Al2O3 on GaN(0001), Al atom (bonded to 4 O at 1.76 to 1.81 Å; 2.3 Å from the defect's centre; 4.7 Å into the amorphous Al2O3 from the interface at the Ga face (0001) of GaN) at interstitial H (charge +1; 2.6 Å into the amorphous Al2O3 from the interface at the Ga face (0001) of GaN) in a stack / PBEsol ΔSCF on HSE06 geometries (remark: atoms' shifts narrowly missed their lab check; one small model of the interface; the glass has partly ordered; the frozen core made Al's shifts 12% off in test molecules) / core-level Al 2p binding-energy shift (relative to the same atom without the defect): 0.87 eV / initial-state part of the Al 2p shift (relative to the same atom without the defect): 0.87 eV / final-state (screening) part of the Al 2p shift (relative to the same atom without the defect): 0.00 eV